First-principles data

Calculations on the copper interstitial ($\mathrm{Cu_{i}}$) in SiS2-type beryllium iodide with DD-RSH-CAM yield a (+/−) level relative to the valence band maximum of 3.99 eV and a (+/−) level's depth below the conduction band minimum of 1.89 eV.
With r2SCAN with HSE06 band edges, we obtain for a substitutional nitrogen impurity at the sulfur site (NS) in Dy$_3$AgGeS$_7$ (No. 173) (Wyck. 6c, x/a = 0.1, y/b = 0.58, z/c = 0.65) (remark: further charges may be stable; 4f levels left out) a (3+/−) level relative to the valence band maximum of 0.40 eV and a (3+/−) level's depth below the conduction band minimum of 2.53 eV.
Calculations on interstitial H in anti-Ruddlesden-Popper Ca4Sb2O (I4/mmm) with r2SCAN+rVV10 with HSE06 band edges yield a (+/−) level relative to the valence band maximum of 0.54 eV and a (+/−) level's depth below the conduction band minimum of 1.00 eV.
With r2SCAN+rVV10 with HSE06 band edges, we obtain for the hydrogen interstitial ($\mathrm{H_{i}}$) in BaMg$_2$Bi$_2$ (No. 164) a (+/−) level relative to the valence band maximum of 0.17 eV and a (+/−) level's depth below the conduction band minimum of 0.96 eV.
Calculations on a substitutional fluorine impurity at the oxygen site (FO) in Bi$_2$(SO$_4$)(TeO$_3$)$_2$ (No. 15) (Wyckoff site 8f, x = 0.2, y = 0.27, z = 0.62) with r2SCAN with HSE06 band edges (remark: further charges may be stable) yield a (+/−) level relative to the valence band maximum of 3.05 eV and a (+/−) level's depth below the conduction band minimum of 1.89 eV.
With HSE06 hybrid DFT, we obtain for C on O's site in La3ONS2 (C2/m) a (4+/2+) level relative to the valence band maximum of 1.82 eV, a (4+/2+) level's depth below the conduction band minimum of 1.10 eV, a (2+/+) level relative to the valence band maximum of 2.29 eV and a (2+/+) level's depth below the conduction band minimum of 0.64 eV.
Calculations on a substitutional aluminum impurity at the scandium site (AlSc) in ReO3-type scandium fluoride with r2SCAN with HSE06 band edges yield a (+/0) level relative to the valence band maximum of 2.15 eV and a (+/0) level's depth below the conduction band minimum of 6.65 eV.
Calculations on a substitutional iodine impurity at the tellurium site (ITe) in Ba$_2$CaTe$_3$ (No. 164) (crystallographic site 2d, x/a = 1/3, y/b = 2/3, z/c = 0.86) with HSE06 hybrid DFT yield a (+/0) level relative to the valence band maximum of 2.14 eV and a (+/0) level's depth below the conduction band minimum of 0.04 eV.